We ran r²SCAN on HSE06 geometries on Fe on Ga's site next to a vacancy of N in wurtzite GaN in P63mc (charge +3, spin 5/2, about C3v symmetry, nucleus: Ga with 4 N at 1.91 to 2.00 Å and 1 Fe at 2.71 Å, 2.71 Å from the atom with the most spin, mean of 3 alike) (remark: the isotropic part lacks core polarization; in a test radical the isotropic part was over 25% off the all-electron value) and found that its ⁶⁹Ga isotropic hyperfine coupling is 2.33 MHz and its anisotropic part (A∥ − a_iso)/2 of the ⁶⁹Ga hyperfine interaction is 1.08 MHz.

When Ga-site Fe (Fe_Ga) in beta-Ga2O3 in C2/m (charge +1, spin 2, on the Ga site with 6 O at a mean 2.00 Å, about C1 symmetry, nucleus: Ga with 6 O at 1.92 to 2.15 Å, 3.11 Å from the atom with the most spin) is calculated with DD-PBE0 on HSE06 geometries (remark: the ground state is unsure; the isotropic part lacks core polarization), the ⁶⁹Ga isotropic hyperfine coupling is 5.99 MHz and the anisotropic part (A∥ − a_iso)/2 of the ⁶⁹Ga hyperfine interaction is 0.82 MHz.